Compound & Symmetry & System & Theory & Computed band gap [eV] \\
\hline
PdFeNb2(110) surface & P4/mmm & 7.9 Å slab & HISS & 0.0 \\
Ba5Sb4(001) surface & Cmce & 4.5 Å slab & hybrid DFT (HSE06) & 1.1 \\
In3Pd2Ca2 & C2/m & - & hybrid DFT (HSE06) & 0.0 \\
Na3AsS4 & Pmn21 & - & hybrid DFT (HSE06) & 3.5 \\